Computed values

formula & system & method & shortest Zn-Ni distance from the solute [Å] & shortest Zn-Al distance from the solute [Å] & Bader charge of the Zn solute [e] & Voronoi volume of the Zn solute [Å³] \\
\hline
Zn on a Ni site at the Σ9 (221)[1-10] symmetric tilt grain boundary of CsCl-structured NiAl & preferred segregation site, areal solute density 1/0.74 nm⁻² & r2SCAN & 2.39 & 2.48 & -0.92 & 13.0 \\